Simulation summary

gamma-TiCu | DFT (PBE) | electronic DOS in a window of about ±0.2 eV centered on the Fermi energy: 0.603 states/eV per atom | average Fermi velocity: 3.901 10⁵ m/s
ditantalum carbide, (10-10) slab, roughly 8 angstroms thick | DFT-LDA | electronic DOS in a window of about ±0.2 eV centered on the Fermi energy: 0.835 states/eV per atom
(11-20) PdAu surface (No. 166), 9.8-Å-thick slab | DFT (PBE) (remark: doubtful) | electronic DOS in a window of about ±0.2 eV centered on the Fermi energy: 0.788 states/eV per atom
MoReS4 (No. 12), two-dimensional crystal, 2 layers thick | DFT-LDA | electronic DOS in a window of about ±0.2 eV centered on the Fermi energy: 0.451 states/eV per atom
B4N3P (Cm) | DFT (PBEsol) | electronic DOS in a window of about ±0.2 eV centered on the Fermi energy: 0.183 states/eV per atom | Hill shear modulus: 61.41 GPa | Hill-averaged Young's modulus: 164.4 GPa | Poisson's ratio (Voigt–Reuss–Hill average): 0.339 | longitudinal acoustic velocity (polycrystalline average): 9.618 km s⁻¹ | shear sound speed (polycrystalline): 4.750 km s⁻¹
tantalum tetratelluride, (110) slab, approx. thickness 9 Å, S instead of the outermost Te | MS2 | electronic DOS in a window of about ±0.2 eV centered on the Fermi energy: 0.444 states/eV per atom
Ge3C (No. 156) | DFT (PBEsol) | electronic DOS in a window of about ±0.2 eV centered on the Fermi energy: 0.212 states/eV per atom | average Fermi velocity: 4.780 10⁵ m/s
PtPdNi2 (No. 47) | r2SCAN meta-GGA | electronic DOS in a window of about ±0.2 eV centered on the Fermi energy: 1.161 states/eV per atom | spin polarization near the Fermi level: -70.81 % | largest atomic spin magnetic moment: 0.989 Bohr magnetons
Li2Zn (R3m), (11-20) surface, 5.7 Å film | PBE+D4 | electronic DOS in a window of about ±0.2 eV centered on the Fermi energy: 0.450 states/eV per atom
Fe5Ni (Cmmm) | DFT (PBEsol) | electronic DOS in a window of about ±0.2 eV centered on the Fermi energy: 1.042 states/eV per atom | spin polarization near the Fermi level: 14.14 % | largest atomic spin magnetic moment: 2.342 Bohr magnetons
BeGeAs2 (R3m) | SCAN | electronic DOS in a window of about ±0.2 eV centered on the Fermi energy: 0.032 states/eV per atom
(1 1 0) Heusler VMn2Al surface, 8.1-Å-thick slab | r2SCAN meta-GGA (remark: doubtful) | electronic DOS in a window of about ±0.2 eV centered on the Fermi energy: 0.499 states/eV per atom | spin polarization near the Fermi level: 3.22 % | largest atomic spin magnetic moment: 3.717 Bohr magnetons
zirconium, (10-11) slab, approx. thickness 10 Å, Hf instead of the outermost Zr | RPBE+SOC | electronic DOS in a window of about ±0.2 eV centered on the Fermi energy: 1.419 states/eV per atom
ordered Hf0.5Zr0.5Si (No. 31) | DFT (PBE) | electronic DOS in a window of about ±0.2 eV centered on the Fermi energy: 0.234 states/eV per atom
HfWO4 (Cmmm), (010) surface, 6.9 Å film | r2SCAN meta-GGA | electronic DOS in a window of about ±0.2 eV centered on the Fermi energy: 0.398 states/eV per atom
(10-11) rhombohedral elemental bismuth surface (No. 166), 7.6-Å-thick slab | DFT (PBE) (remark: doubtful) | electronic DOS in a window of about ±0.2 eV centered on the Fermi energy: 0.184 states/eV per atom